First-principles data

Compound & Symmetry & Case & Functional & Remark & Result \\
\hline
the transition state for diffusion of O into the Si-terminated C49-TiSi2(021) surface & - & axes a < c < b, the most weakly bound atom of an adsorbed layer of 4.9 O atoms/nm² (4 per cell), with the others left on the surface, between its most stable site up to 2.37 Å deep and that 2.37 to 4.73 Å deep & rev-vdW-DF2 & the real surface would probably be partly covered by its own adatoms & height of O relative to the top atomic plane of the clean surface -5.64 Å; O–Si NN distance 1.67 Å; O–Ti NN distance 2.02 Å; distance between O and its nearest O neighbour in the adsorbed layer 7.36 Å; O Bader charge -1.53 e \\
amorphous Ga-Zn oxide (Ga:Zn = 5:1) & - & O atom (bonded to 3 Ga; 2.43 Å from the defect) at interstitial H (charge -1; as H on metal; nearest metals Ga at 1.6 Å, Ga at 2.3 Å, Ga at 2.8 Å, Ga at 2.9 Å and Zn at 3.0 Å) & DFT-r2SCAN & such values missed their lab check; a learned potential made the glass; usually not the lowest form at this charge & ¹⁷O quadrupole coupling constant (C_Q) 5.50 MHz; quadrupole asymmetry parameter η 0.74 \\
amorphous In-Zn oxide (In:Zn = 1:5) & - & O atom (bonded to 1 In and 2 Zn; 2.89 Å from the defect) at interstitial H (charge -1; as H on metal; nearest metals Zn at 1.7 Å, Zn at 1.8 Å, Zn at 2.2 Å, Zn at 2.7 Å and Zn at 2.7 Å) & DFT-r2SCAN & such values missed their lab check; a learned potential made the glass; usually not the lowest form at this charge & ¹⁷O quadrupole coupling constant (C_Q) 4.62 MHz; quadrupole asymmetry parameter η 0.28 \\
beta-Si3N4 & P63/m & Ge on Si's site next to a vacancy of N, in its lowest form at each charge & DD-r²SCAN & not checked against measurements & relaxation volume of the defect with charge +1, electron chemical potential at the VBM 1.7 Å^3; trace of the relaxation volume tensor for q = +1, EF at the CBM 4.0 Å^3; formation energy shift per percent of tensile biaxial (001) strain, q = +1, at EF = EV -201 meV/%; dE_f/dε for uniaxial stress ∥ [100] (ε > 0 in tension, q = +1, EF = E_VBM, min. over orientations) -128 meV/%; max ∂E_form/∂ε for [100] uniaxial stress, tension positive, maximum taken over orientations, charge state q = +1, εF = VBM 44 meV/% \\